Computed values

* ZB gallium arsenide, (110)-oriented surface, t$_{film}$ = 10.1 Å: HSE06@PBE calculated E$_g$ 1.39 eV [measured: bulk GaAs (cubic, F-43m): band gap 1.42 eV (direct)]
* GeN$_4$Si$_2$ (Pm, monoclinic), Se-for-N substitution (SeN) (site 6 of 8), 1-in-16 replacement: PBEsol net μ$_{spin}$ per cell 1 μ_B, largest local spin magnetic moment μ$_{spin}$ 0.117 μ_B
* indium gallium sulfide (InGaS$_3$) (R3c, rhombohedral), (11-20)-oriented surface, t$_{film}$ = 9.5 Å: PBEsol+D3 (remark: doubtful: it includes the strain energy of another functional's geometry) surface energy 0.79 J m⁻²
* ordered W$_{0.5}$Mo$_{0.5}$N (Imm2, orthorhombic), (100)-oriented surface, t$_{film}$ = 4.3 Å: r2SCAN+rVV10 electronic density of states near the Fermi level (within about 0.2 eV) 0.660 states/eV per atom